First-principles data

HSE06 hybrid DFT predicts that Li on the Mg site next to N on the O site in MgO (magnesia) (charge +1, spin 1/2, about C1 symmetry, nucleus: Mg with 5 O at 2.04 to 2.12 Å and 1 N at 2.32 Å, 2.32 Å from the atom with the most spin, mean of 2 alike) (remark: this charge is never the stable one; the isotropic part lacks core polarization) has a ²⁵Mg HFC principal component Aii (smallest in magnitude) of -1.16 MHz, a ²⁵Mg principal hyperfine coupling constant of intermediate magnitude of -1.22 MHz and a largest-magnitude principal value of the ²⁵Mg hyperfine tensor of -4.53 MHz.